Simulation summary

Y2RuO7 in Cm by r²SCAN+rVV10 (remark: the magnetic order is undecided) → net spin moment 0.00 μ_B/atom
VSeF2 in R-3m by r²SCAN+U+rVV10 (remark: the magnetic order is undecided) → net spin moment 0.75 μ_B/atom
ZnPtO2 in P42/mmc by r²SCAN → net spin moment 0.00 μ_B/atom
Sc4Zr5S9 in P-6m2 by r²SCAN+rVV10 → net spin moment 0.00 μ_B/atom
Cu2MoO3 in P1 by r²SCAN → net spin moment 0.00 μ_B/atom
BaYO(BO3) in Pmma by r²SCAN → net spin moment 0.00 μ_B/atom
magnesium telluride (MgTe) in P6422 by r²SCAN+rVV10 → net spin moment 0.00 μ_B/atom
NaCoAs in P4/nmm by r²SCAN (remark: the magnetic order is undecided) → net spin moment 0.00 μ_B/atom
SrSc2TiS6 in R-3 by r²SCAN → net spin moment 0.00 μ_B/atom
T′-neodymium copper oxide by r²SCAN (remark: 4f moments left out) → net spin moment 0.00 μ_B/atom
Ag3VO4 in R3c by r²SCAN → net spin moment 0.00 μ_B/atom
MoCuSi2 in Immm by r²SCAN → net spin moment 0.00 μ_B/atom
LB4 (Li2B4O7) in I41cd by r²SCAN → net spin moment 0.00 μ_B/atom
MgAuScSiS4 in P21/c by r²SCAN+rVV10 → net spin moment 0.00 μ_B/atom
CoRhZn2 in I4/mmm by r²SCAN → net spin moment 0.00 μ_B/atom
CuAl2SiTe6 in P3 by r²SCAN+rVV10 → net spin moment 0.00 μ_B/atom